Calculated properties

According to PBEsol ΔSCF on r²SCAN+rVV10 geometries, a Cl atom (bonded to Hf of the surface) of reacted HCl (split into Cl (on Hf) and H (on O)) on monoclinic HfO2(001) after fluorination, with 7.6 F atoms/nm² in bridge sites (0.95 nm⁻² coverage) (remark: its lab check passed, but had no case like this; one of several forms of this termination; the surface is metastable, as it has a lower form; other products may be lower) has an EB(Cl 2p3/2) (adsorbate-free surface E_vac = 0, calibrated to one experimental line) of 203.71 eV.